Ag2Zn in C2/c by r²SCAN => DOS(EF) 0.25 per eV per atom
NbGe2 in Fddd by r²SCAN => DOS(EF) 0.34 per eV per atom
SrCaPd in P21/m by r2SCAN+rVV10 => DOS(EF) 0.49 per eV per atom
CaP3 in P-1 by r²SCAN => DOS(EF) 0.004 per eV per atom
PdAgZn4 in F-43m by r²SCAN => DOS(EF) 0.30 per eV per atom
SrMg2RuGa in P4/mmm by r²SCAN => DOS(EF) 0.32 per eV per atom
TaNb6Ir in Pm-3 by r²SCAN => DOS(EF) 1.00 per eV per atom
ZrCoSi in Pnma by r²SCAN => DOS(EF) 0.45 per eV per atom